r2SCAN+rVV10 predicts that the etch step (*O)3ZrF + HF(g) + H2O(g) → (*O)2ZrF2···*OH + H2O(g) (HF adding across the Zr-O back bond, with H2O as the proton's relay; Zr in place of the reacting Si atom) on α-cristobalite SiO₂ cut along the (101) plane and hydroxylated to 4.9 Q³ Si–OH groups per nm² (A_cell = 1.63 nm²) (remark: this method missed its lab check on barriers; a better way to the gas may need less; a lower path may exist; no saddle was found) has an overall energy barrier (largest increase from any state to a subsequent one, including desorption) of 0.86 eV.

RPBE//r2SCAN+rVV10 gives the etch step *Hf + *OH + HF(g) → *Hf-F + H2O(g) (HF turning OH into H2O) on monoclinic HfO₂(1̄11) hydroxylated with 2.3 terminal OH, 2.3 bridging OH and 2.3 H₂O per nm² (1.31 nm² slab cell) (remark: not checked against measurements; a better way to the gas may need less) an overall barrier including desorption (largest rise from any state to a later one) of 0.38 eV.